Simulation summary

Crystal, Symmetry, System, Functional, Result
Ga1 O4 Pt1, I41md, -, r2SCAN, ρ 8.74 g/cc; energy above the convex hull of competing phases 34 meV per atom; cohesive energy of the solid 4.46 eV atom⁻¹
Bi1 S6 Y3, P21/m, -, r2SCAN, ρ 4.62 g/cc; energy above the convex hull of competing phases 24 meV per atom; cohesive energy of the solid 5.13 eV atom⁻¹
HfTi2N2, R-3m, -, r2SCAN, ρ 8.28 g/cc; energy above the convex hull of competing phases 63 meV per atom; cohesive energy of the solid 6.67 eV atom⁻¹; N(E_F) 0.32 per eV per atom
C1 Ge2 Sc4, I4/mmm, -, PBEsol, ρ 4.32 g/cc; energy above the convex hull of competing phases 23 meV per atom; N(E_F) 0.11 per eV per atom
Bi1 K3 Te3, P213, -, r2SCAN+rVV10, ρ 4.33 g/cc; energy above the convex hull of competing phases -14 meV per atom; cohesive energy of the solid 2.77 eV atom⁻¹
Ba2 Cd1 O3, Immm, -, r2SCAN, ρ 6.39 g/cc; energy above the convex hull of competing phases 65 meV per atom; cohesive energy of the solid 4.50 eV atom⁻¹
Hg-1212 (Ba2CaCu2HgO6), -, -, r2SCAN, ρ 6.41 g/cc; energy above the convex hull of competing phases 0 meV per atom; cohesive energy of the solid 4.51 eV atom⁻¹
CdNi2TeO6, R3, -, r2SCAN+U, ρ 6.66 g/cc; energy above the convex hull of competing phases 8 meV per atom
Cd1 Ga1 P1 S1, R3m, -, r2SCAN, ρ 4.31 g/cc; cohesive energy of the solid 2.91 eV atom⁻¹; N(E_F) 0.179 per eV per atom
C1 Ti1 V3, Pnma, -, r2SCAN, ρ 5.87 g/cc; energy above the convex hull of competing phases 82 meV per atom; cohesive energy of the solid 5.58 eV atom⁻¹; N(E_F) 0.68 per eV per atom
I8 La2 Sn1, C2/m, -, r2SCAN+rVV10, ρ 5.22 g/cc; energy above the convex hull of competing phases 25 meV per atom; cohesive energy of the solid 3.55 eV atom⁻¹
K1 Sb1 Te2, R-3m, -, r2SCAN+rVV10, ρ 4.93 g/cc; energy above the convex hull of competing phases -12 meV per atom; cohesive energy of the solid 2.79 eV atom⁻¹
Ge1 Mn3 Ti2, P63/mmc, -, r2SCAN, ρ 6.51 g/cc; energy above the convex hull of competing phases 59 meV per atom; cohesive energy of the solid 4.11 eV atom⁻¹; N(E_F) 0.58 per eV per atom
Ag2GaBSe4, P1, no spin, r2SCAN+rVV10, ρ 5.92 g/cc; cohesive energy of the solid 3.63 eV atom⁻¹
K1 P3 Zn4, R-3m, -, r2SCAN, ρ 4.11 g/cc; energy above the convex hull of competing phases -8 meV per atom; cohesive energy of the solid 2.52 eV atom⁻¹
Br1 O3 Rb1 U1, P21/m, -, r2SCAN+rVV10, ρ 5.78 g/cc; energy above the convex hull of competing phases -21 meV per atom; cohesive energy of the solid 5.65 eV atom⁻¹